Computed values

## O2Zr (Pca2_1), In dopant on a Zr site
r2SCAN, against HSE06's band edges results
donor transition level below the conduction band minimum: 4.79 eV
E_A − E_V: 0.80 eV
distance of the deepest charge transition level from the closer band edge: 0.80 eV
defect-related photoluminescence (PL) peak energy: 3.63 eV
classical carrier capture barrier ΔE_b: 3.08 eV

## (11-22)-oriented LuPPt surface (P-6m2)
r²SCAN results
work function: 4.07 eV

## HO5PSb (P-1)
r²SCAN results
net spin moment: 0.00 Bohr magnetons per atom

## Cu2GeHgS2Se2 (C2)
the study of doping limits (r2SCAN, against HSE06's band edges) results
depth of the n-type pinning level below the bottom of the conduction band: 0.12 eV
p-type Fermi-level pinning energy above the valence-band maximum: 0.02 eV
minimum of the electron and hole doping limits: 0.02 eV

## AgGe2Sr (Cmcm)
r²SCAN results
net spin moment: 0.00 Bohr magnetons per atom

## (013)-oriented RhSiZr surface (Pnma)
r²SCAN results
E_surf: 2.16 J/m²

## Ca2CeO4 (Pbam)
HSE06 results
theoretical minimum direct band gap: 4.17 eV

## (11-21)-oriented BaPd3Zn2 surface (P6/mmm)
r²SCAN results
E_surf: 1.06 J/m²

## AgZn2F5 (Cmcm)
HSE06 results
theoretical bandgap: 3.41 eV

## (211)-oriented CGaSm3 surface (Pm-3m)
r²SCAN results
work function: 2.93 eV

## HfNbO4 (I4_1md)
r2SCAN, Reuss's bound at 300 K results
bulk modulus (Reuss bound) at 300 K calculated with r²SCAN: 228.6 GPa

## In6PdSn2 (Amm2)
r²SCAN results
atomic volume: 24.9 Å^3/atom

## C5ScTa5 (Cm), no spin
r²SCAN results
mass density: 12.61 g cm⁻³
cohesive energy E_c: 8.16 eV/atom
density of states at the Fermi level: 0.332 per eV per atom

## As2Pd8Sb (C2/m)
r²SCAN results
formation energy per atom: -0.39 eV/atom

## monoclinic Al13Co4 (C2/m), interstitial F
r²SCAN results
E_b of one added F atom: 2.73 eV
V(host + one F atom) − V(host): 7.9 Å3
change in total cell magnetisation on addition of one fluorine atom: 0.00 μB

## Na2NiO2 (Cmc2_1)
r2SCAN+U results
formation energy per atom: -1.35 eV/atom